Simulation summary

ferroelectric orthorhombic HfO₂, defect pair of a substitutional C impurity at the O site and a vacant O site, charge -1, spin 1/2, on the O site with 3 Hf at a mean 2.10 Å and the O site with 4 Hf at a mean 2.18 Å, about C1 symmetry, nucleus: Hf with 6 O at 2.09 to 2.29 Å and 1 C at 2.13 Å, 6.33 Å from the atom with the most spin by DD-PBE0 on HSE06 geometries (remark: hardly checked against measurements for such a metal; this charge is never the stable one; the electron may be partly the host's own; the orbital term is left out, and may be large; the isotropic part lacks core polarization) -> ¹⁷⁷Hf isotropic hyperfine parameter a_iso 45.4 MHz, ¹⁷⁷Hf anisotropic hyperfine parameter b (A∥ = a + 2b) 1.55 MHz